| compound | symmetry | functional | net magnetization [μB per atom] |
|---|---|---|---|
| Na2Cu2PH | Pmmn | HSE06 hybrid DFT | 0.00 |